2H-TaTe2
functional: r2SCAN+rVV10
5d orbital population per Ta atom (occupied states): 4.0
occupied Ta 5d band centre relative to EF: -2.44 eV
5s orbital population per Te atom (occupied states): 1.8
occupied Te 5s band centre relative to EF: -11.26 eV
5p orbital population per Te atom (occupied states): 4.2
occupied Te 5p band centre relative to EF: -2.91 eV